Simulation summary

According to rigid-ion Morse (force field), MgSiO3 [R32] (+2.4% strain applied along the [1-100] axis) has an energy relative to the unstrained cell of 3.541 meV/atom and a uniaxial stress, positive in tension of 5.034 GPa.
At the rSCAN level, ZrWSe5 [I4mm] (at p = 6 GPa) shows a theoretical band gap of 0.0 eV.
At the vdW-DF2 level, Sr2BiTaO6 [Pmm2] (at 4 GPa) (remark: doubtful) shows a hole mass (harmonic mean over directions) of 1.106 m_e.
At the rSCAN level, H4CuO2Cl2 [C2/m] (remark: not the ground state) shows a largest spin moment on one atom of 0.678 μB.
At the PBEsol level, L12 Ni3Fe [Pm-3m] shows a density of 9.086 g/cm³, a mean distance to the nearest neighbour of 2.465 Å, a lattice constant a of 3.487 Å and a shortest distance from Ni to another atom of 2.465 Å. Experimentally, Ni3Fe (Pm-3m) has a = 3.555 Å (L1_2).
According to PBEsol, CdMnSe2 [Cm] (remark: doubtful) has a hole mass (harmonic mean over directions) of 0.974 m_e.
At the PBE level, In3Cu5O4 [C2/m] shows a volume of 18 Å³ per atom.
According to revPBE, a freestanding sheet of CoBr2 (+2.4% uniaxial strain along the shortest lattice vector, other dimensions fixed) has an electron affinity of 5.5 eV.
At the PBE level, HfZr2SiO8 [I-4] shows a hole mass (harmonic mean over directions) of 2.049 m_e.
According to SevenNet-l3i5+D3(BJ) (machine-learned potential), ordered Hg0.5Zn0.5Se0.5Te0.5 [R3m] has a bulk modulus of 48 GPa.
According to PBE, HfGeO4 [P-4m2] (at 16 GPa) (remark: doubtful) has a hole mass (harmonic mean over directions) of 1.457 m_e.
At the PBE level, KI [P63/mmc] (at 1 GPa) shows a bulk modulus of 15 GPa. In experiments on KI (Fm-3m) at ambient pressure, the bulk modulus is 11.51 GPa (295 K, isothermal).
At the PBE+D3(BJ) level, FePSe3 [R-3] (remark: doubtful) shows a lattice constant a of 6.160 Å, a lattice constant c of 17.05 Å, a density of 5.757 g/cm³, a mean distance to the nearest neighbour of 2.310 Å, a shortest distance from Fe to its first shell of neighbours of 2.381 Å and a longest distance from Fe to its first shell of neighbours of 2.396 Å.
According to PW91, ordered Al0.5In0.5N [P-4m2] (at the lattice parameters of ScInN2) has a theoretical band gap of 0.4 eV. As measured, Al0.5In0.5N (alloy, wurtzite, P63mc) has an optical gap of 2.56 eV (film, sputtered on sapphire, degenerate n-type 10^20-10^21 cm-3, Burstein-Moss shifted).
According to rev-vdW-DF2, Mn2CoNiGe2 [P-6m2] (-1% isotropic strain within the (0001) plane) has a density of states within about 0.2 eV of the Fermi level of 0.781 states/eV per atom, a spin polarisation near the Fermi level of -20.39 %, a largest spin moment on one atom of 2.557 μB, an energy relative to the unstrained cell of 3.308 meV/atom and a mean in-plane stress, positive in tension of -4.072 GPa.
At the r²SCAN level, ordered Hf0.5Zr0.5TaSi2 [Pmm2] (+2% isotropic strain within the (001) plane) shows a lattice constant a of 3.102 Å, a lattice constant b of 8.677 Å, a lattice constant c of 5.097 Å, a density of 9.005 g/cm³, a mean distance to the nearest neighbour of 2.744 Å and a shortest distance from Si to its first shell of neighbours of 2.700 Å.
At the PBE level, PbHfO3 [P4mm] shows a formation energy of -2.6 eV per atom.
At the PBE level, Ti3Ta2Ru4Cu [P4mm] shows a density of states within about 0.2 eV of the Fermi level of 0.455 states/eV per atom.
According to PBEsol, Sr2MgTeO6 [C2/m] (remark: doubtful) has a hole mass (harmonic mean over directions) of 1.557 m_e.
According to LDA, TaSnS2Se2 [P-6m2] has a density of states within about 0.2 eV of the Fermi level of 0.436 states/eV per atom.
According to PBEsol, MgLa2TiO6 [R-3] has a theoretical smallest direct gap of 3.318 eV.
According to PBEsol, MgRuP2 [R3m] has a formation energy of -0.1 eV per atom.
According to r²SCAN, a freestanding sheet of PbO (uniaxial Δa/a_0 = +2%, with a the shortest lattice vector) has a lowest optical phonon at the zone centre (negative if imaginary) of -60.29 cm⁻¹.
According to PBE, AlSb [P4/mmm] has a density of 5.031 g/cm³, a mean distance to the nearest neighbour of 2.871 Å, a lattice constant a of 4.080 Å, a lattice constant c of 8.847 Å and a mean distance from the Al site to its 6 nearest neighbours of 2.916 Å. Measurements on AlSb (cubic, F-43m) find a density of 4.26 g/cm³ (298 K).
At the PBE+D2 level, ordered SrZr0.5Ti0.5O3 [P4/mcc] (remark: doubtful: it includes the strain energy of another functional's geometry) shows a formation energy of -3.4 eV per atom.
According to SevenNet-0 (machine-learned potential), HfZrS4 [P-4m2] has a volume of 21 Å³ per atom.
At the r²SCAN+rVV10 level, ordered W0.25Mo0.75Se0.5Te1.5 [Pm] (+1% isotropic strain within the (001) plane) shows a theoretical band gap of 0.8 eV.
According to SCAN, HfTiN [Cmmm] has a density of states within about 0.2 eV of the Fermi level of 0.433 states/eV per atom.
At the PBEsol level, cubic PbTiO3 [Pm-3m] (optimization started from an orthorhombic Pmmm cell) shows an energy relative to the P4mm structure of 15.91 meV/atom.
According to PBEsol, ZnSnN2 [P3m1] has a formation energy of 0.0 eV per atom.
At the PBE level, ThCr2Si2-type PrCo2Si2 (-0.8% isotropic strain within the (001) plane) shows a lattice constant a of 3.917 Å, a lattice constant c of 9.873 Å, a density of 6.904 g/cm³, a mean distance to the nearest neighbour of 2.440 Å, a shortest distance from Si to its first shell of neighbours of 2.287 Å and a longest distance from Si to its first shell of neighbours of 2.287 Å.
According to r²SCAN, NaBiTi2O6 [C2/m] (+2% isotropic strain within the (100) plane) has a volume of 16 Å³ per atom.